ZrTiInAl in P4mm / r2SCAN / field gradient Vzz (Al) -2.63 ×10²¹ V/m² / field gradient's asymmetry (Al) 0.00 / quadrupole coupling size (Al) 9.33 MHz / highest NQR line (Al) 2.80 MHz
ZrRh4Zn2Sn in P4/mmm, tetragonal / r2SCAN / calculated band gap with spin-orbit coupling 0.00 eV
Ag2V3TeS6 in Pm, monoclinic / r2SCAN / bulk modulus 66 GPa
CsRb2LaBr6 in P2_1/c, monoclinic / r2SCAN+rVV10 / quadrupole coupling size (Rb) 8.51 MHz / highest NQR line (Rb) 4.45 MHz / field gradient Vzz (La) 2.58 ×10²¹ V/m² / field gradient's asymmetry (La) 0.48 / quadrupole coupling size (La) 12.8 MHz / highest NQR line (La) 2.69 MHz
Y2Pd9Zn in P4/mmm, tetragonal / r2SCAN / electrons per atom (filled shells, Y 4d) 2.0 / band centre from the Fermi level (filled shells, Y 4d) -2.73 eV / electrons per atom (filled shells, Pd 4d) 9.4 / band centre from the Fermi level (filled shells, Pd 4d) -2.53 eV / electrons per atom (filled shells, Zn 3d) 10 / band centre from the Fermi level (filled shells, Zn 3d) -6.80 eV
Cs2ZnO2 in P2_1/c, monoclinic / r2SCAN / elastic constant (C11) 45.1 GPa / elastic constant (C12) 22.1 GPa / elastic constant (C13) 25.4 GPa / elastic constant (C22) 45.6 GPa / elastic constant (C23) 24.6 GPa / elastic constant (C33) 42.0 GPa
C13H7Cl2FO2 in P2_1, monoclinic / r2SCAN+rVV10 / elastic constant (C46) 0.3 GPa
CuGa3As2Se2 in P-4m2 / r2SCAN / electron mass (in the ab plane) 0.059 m_e / electron mass (along c) 0.070 m_e
Y2Co2Ag in P4/mbm, tetragonal / r2SCAN / volume 19.8 Å³ per atom
Ba8RhPd2Ag in P2/m, monoclinic / r2SCAN / elastic constant (C11) 26.3 GPa / elastic constant (C12) 11.5 GPa / elastic constant (C13) 14.2 GPa / elastic constant (C22) 29.0 GPa / elastic constant (C23) 15.4 GPa / elastic constant (C33) 30.4 GPa
SrCuSi3 in I4mm, tetragonal / r2SCAN / formation energy -0.28 eV per atom
C18H12N2NiS2 in P2_1/c, monoclinic / r2SCAN+rVV10 / magnetisation 0.069 T
Mg14CoVO16 in Pmmm, orthorhombic / HSE06 / sizes of the largest moments within atomic spheres (Co) 2.59 μB / sizes of the largest moments within atomic spheres (V) 2.18 μB
CsCl5 in C2/m, monoclinic / r2SCAN+rVV10 / volume 30.0 Å³ per atom
Ti3C2Bi in P6_3/mmc, hexagonal / r2SCAN / shear modulus 77.2 GPa / Young's modulus 196 GPa / Poisson ratio 0.27 / density 7.48 g/cm³ / hydrostatic bulk modulus 141 GPa / universal anisotropy index 0.26
NbZn13 in C2/m, monoclinic / r2SCAN / interband ε2 (3 eV) 26 / interband ε2 (5 eV) 5.4